Simulation summary

[rev-vdW-DF2] TiCl2 (Fmm2), sheet, 2 layers: calculated band gap = 0.84 eV